crystal & symmetry & case & theory & result & experiment \\
\hline
InGaN$_{2}$ & - & (11$\bar{2}$0) surface slab, about 8 Å thick (on the ordered crystal's own axes), with Bi for the outermost In & PW91 & E$_{vac}$ − E$_{CBM}$ 3.2 eV & - \\
(001) MnP-type nickel monogermanide surface & - & 11.5 Å film & PET-OMat-S (machine-learned potential) & surface energy 1.2 J m⁻² & - \\
Sr$_{2}$NbTiO$_{6}$ & P4/mmm & - & LDA & near-Fermi-level density of states (DOS, window half-width ≈ 0.4 eV) 0.192 states/eV per atom & - \\
rhombohedral bismuth(III) telluride & R$\bar{3}$m & two-dimensional (2D) nanosheet, 2 layers & HSE06 & calculated smallest direct gap 1.008 eV & bulk Bi2Te3 (R-3m): smallest direct gap 0.18 eV \\